* Cd2STe(11-20) slab in #160, 8.9 Å thin film: GGA-PBE ionization potential (IP) 5.56 eV
* InGaPAs in R3m, (11-20) surface, 6.2 Å film: GGA-PBE ionization potential (IP) 5.13 eV
* GeSiCSn(11-20) slab in #160, 3.7 Å thin film: GGA-PBE ionization potential (IP) 5.03 eV
* barium selenite (BaSeO3) in #11, (100) face, 8.9 Å thin film: GGA-PBE ionization potential (IP) 4.99 eV